Calculated properties

Compound & Symmetry & Case & Functional & Remark & Defect formation energy with EF halfway between the VBM and CBM [eV] \\
\hline
Mg5CdS6 & C2/m & vacant Mg site (Va_Mg), site 4g at 0 0.33 0, in the growth that favours it most & r²SCAN with HSE06 band edges & further charges may be stable & 0.33 \\
elpasolite Cs2NaScF6 & Fm-3m & vacant Na site (Va_Na), in the growth that favours it most & r²SCAN with HSE06 band edges & further charges may be stable & -1.33 \\